{"formula": "cubic indium(III) oxide", "case": "Ag substituting for In, Wyckoff position 24d, coordinated by 6 O at an average distance of 2.19 Å", "xc": "HSE06", "remark": "less sure for a partly filled d or f shell; a charge may not be stable; the carriers may be the host's own; the host's gap may be too narrow", "double donor level (+2/+1) above Ev [eV]": 0.13, "double donor level (+2/+1) below Ec [eV]": 2.47}
{"formula": "the reaction SiCl2I* → SiClI* + Cl* on Ru/Si-terminated CsCl-type RuSi(110)", "xc": "RPBE//rev-vdW-DF2", "remark": "not checked against measurements", "reaction energy relative to isolated adsorbed species, without coadsorbate interactions [eV]": 0.67}
{"formula": "AlH3(N(CH3)3) adsorbed on Al-terminated θ-CuAl2(001) precovered with 2.2 dmap per nm²", "case": "1.83 nm² cell, dmap: 1-dimethylamino-2-propoxide", "xc": "rev-vdW-DF2", "remark": "this method missed its lab check on clean surfaces; the surface itself rearranges; the clean surface's cell may differ in width", "adsorption energy difference from the bare surface (positive if weaker) [eV]": 0.77}
{"formula": "(101) surface of α-cristobalite SiO₂ with a single-silanol density of 4.9 nm⁻²", "case": "N atom (in C4H14N3Sn; bonded to 2 C and Sn; one of 2 alike) of the adsorbed product of the step O-Sn(NMe2)3* + NH3 → O-Sn(NH2)(NMe2)2* + HNMe2 (earlier: Sn(NMe2)4 binds at O-H and loses NMe2 as HNMe2), surface concentration Γ = 0.61 nm⁻²", "xc": "PBEsol ΔSCF on r2SCAN+rVV10 geometries", "remark": "its lab check passed, but had no case like this; the product may have lower forms", "N 1s BE (vs. E_vac of the adsorbate-free surface, one-point calibration to experiment) [eV]": 404.28}
{"formula": "gas-phase reaction [InH2Cl]2 → 2 InH2Cl", "xc": "a collision-limit estimate on CCSD(T)//PBE0-D3(BJ)", "remark": "not checked against measurements", "log₁₀ of the upper-bound high-pressure-limit rate coefficient in s⁻¹ at 200 °C": 3.4, "log₁₀ of the upper-bound high-pressure-limit rate coefficient in s⁻¹ at 300 °C": 6.0, "log₁₀ of the upper-bound high-pressure-limit rate coefficient in s⁻¹ at 400 °C": 7.7}
{"formula": "gaseous Mo(NtBu)Br2", "case": "name: dibromo(tert-butylimido)molybdenum", "xc": "binary-encounter-Bethe (BEB) theory on Hartree-Fock orbitals with an ωB97M-V threshold", "remark": "not checked against measurements; Hartree-Fock's electronic state may differ from DFT's", "Maxwellian electron-impact ionization rate coefficient at Te = 2 eV [m³/s]": 6.4e-16, "Maxwellian electron-impact ionization rate coefficient at Te = 3 eV [m³/s]": 5.1e-15, "Maxwellian electron-impact ionization rate coefficient at Te = 5 eV [m³/s]": 3.3e-14, "Maxwellian electron-impact ionization rate coefficient at Te = 10 eV [m³/s]": 1.7e-13}
{"formula": "bare, unpassivated (001) surface of the C54 polymorph of TiSi₂", "case": "surface Ti atom (bonded to 8 Si, and to Cl of the adsorbate; 0.1 Å above the adsorbate-free surface's top heavy atom) beside intact adsorbed HfCl4, surface concentration Γ = 0.64 nm⁻²", "xc": "PBEsol ΔSCF on r2SCAN+rVV10 geometries", "remark": "its lab check passed, but had no case like this; the thin slab distorts; the surface is metastable, as it has a lower form; partly dissociated, with a bond stretched by over 18%", "EB(Ti 2p3/2) − EB(substrate Ti 2p3/2) [eV]": 0.70}
{"formula": "Ir(111), with a quarter layer of O in fcc hollows (2×2)", "case": "surface Ir atom (bonded to 9 Ir, and to F of the adsorbate; 1.2 Å below the adsorbate-free surface's top heavy atom; one of 2 alike) beside reacted SF4 (split into F2OS (with O from the slab, on Ir) and 2 × F (on Ir)), coverage 0.98 per nm²", "xc": "r2SCAN+rVV10", "remark": "other products may be lower", "minimum bond distance r_min(Ir–Ir) [angstrom]": 2.65, "maximum Ir–Ir bond length [angstrom]": 2.76, "Ir(surface)-F(adsorbate) bond distance [angstrom]": 1.93}
{"formula": "scission by aqueous OH⁻ of the Zr–N bond in a Zr(OH)₃-NH₂ cluster modeling the oxidized surface of zirconium nitride", "case": "reactants plus 3 explicit H2O, etchant conc. 1 M, hydrolysis route", "xc": "ωB97M-V/SMD//B3LYP-D4", "remark": "this method missed its lab check; the metal has fewer neighbors than in many solids, so may react far more easily than its film; the metal may hold too few waters; ωB97M-V's barriers on metals are below measured ones", "in vacuo electronic energy contribution to the free energy of activation at 25 °C [kJ mol⁻¹]": -8.5, "ΔΔG‡_solv (continuum model, 25 °C) [kJ mol⁻¹]": 42.3, "zero-point energy contribution to the Gibbs free energy of activation at 25 °C [kJ mol⁻¹]": 2.2, "thermal enthalpy contribution to the Gibbs free energy of activation at 25 °C [kJ mol⁻¹]": -3.3, "entropic contribution (−TΔS‡) to the Gibbs free energy of activation at 25 °C [kJ mol⁻¹]": 7.3}
{"formula": "zinc blende SiGe", "sg": "No. 216", "case": "H-Sn pair (Hᵢ–Sn(Ge)), an ordered alloy, charge -1, C3v symmetry, local vibrational mode: the 2nd highest of 4, a bend or wag of H across its bond to Si, 2-fold degenerate", "xc": "r2SCAN", "remark": "the cell may be too small", "fraction of the mode's kinetic energy localized on the defect's H atom": 0.98}
{"formula": "TiAl₃ (titanium trialuminide)", "sg": "No. 139", "case": "In diffusion via vacancies, replacing aluminum, with an aluminum-site vacancy as its partner", "xc": "optB86b-vdW on r2SCAN geometries", "remark": "not checked against measurements", "vacancy–solute binding energy, positive for attraction [eV]": 0.17}
{"formula": "gallium antimonide-I", "case": "Sn substituting for Sb, best-case growth conditions for incorporation, μ_Sn = 0 eV and μ_Sb = -0.42 eV with the elemental standard states as zero", "xc": "r2SCAN+rVV10 with HSE06 band edges + a hydrogenic model with r2SCAN's band mass", "remark": "an unsure finite-size correction; not checked against measurements", "defect formation energy at the valence band maximum (q = 0) [eV]": 0.55}
{"formula": "monoclinic HfO2", "sg": "P21/c", "case": "interstitial Ta, net spin 0 μB at charge +1 and 1 μB at charge 0", "xc": "HSE06", "remark": "the host also self-traps holes; such values missed their lab check", "full width at half maximum of the emission band at 0 K for hole capture at charge 0 [eV]": 0.38}
{"formula": "a-InGaZnO (In:Ga:Zn = 2:3:1)", "case": "Ga atom (neighbours O at 1.84, 1.90 and 1.91 Å; H at 1.53 Å; nearest metal Ga at 2.87 Å; 1.53 Å from the defect) at an O vacancy holding one H (charge -1; as H on metal; the missing O was bonded to 1 In, 2 Ga and 1 Zn; nearest metals Zn at 1.5 Å, Ga at 1.8 Å, Ga at 2.1 Å, Zn at 2.6 Å and In at 3.6 Å)", "xc": "LAK on r2SCAN geometries", "remark": "such values missed their lab check; a learned potential made the glass; metals trap two of the electrons, and in HSE06 such forms are almost never as stable as charge +1", "⁷¹Ga quadrupole coupling constant (C_Q) [MHz]": -37.7, "quadrupolar asymmetry parameter ηQ": 0.80}
{"formula": "reaction Mo(CO)₅(PH₃)(g) + e⁻ → Mo(CO)₄(PH₃)⁻(g) + CO(g)", "xc": "r2SCAN-D4//ωB97X-D3(BJ)", "remark": "not checked against measurements", "thermochemical reaction threshold ΔE(0 K) [eV]": 0.05}
{"formula": "gallium zinc oxide (amorphous, 1 Ga per 1 Zn)", "case": "Ga atom (neighbours O at 1.86, 1.92 and 1.93 Å; nearest metal Zn at 2.87 Å; 1.84 Å from the defect) with the most spin in its sphere at an O vacancy holding one H (charge 0; as H on metal; the missing O was bonded to 2 Ga and 2 Zn; nearest metals Ga at 1.8 Å, Ga at 1.8 Å, Zn at 2.3 Å, Zn at 2.3 Å and Zn at 3.5 Å)", "xc": "r2SCAN", "remark": "a learned potential made the glass; this form is never the stable one in HSE06", "s-orbital spin population in the atom's PAW sphere [electrons]": 0.149, "l = 1 projected spin population in the atom's PAW augmentation sphere [electrons]": 0.099, "d contribution to the atomic spin moment inside the PAW sphere [electrons]": 0.008}